Calculations on WS3 in P4/nmm, no. 129 (at 4 GPa) with PET-OMat-S (machine-learned potential) yield a H − H(P6/mmm) of -14.99 meV/atom.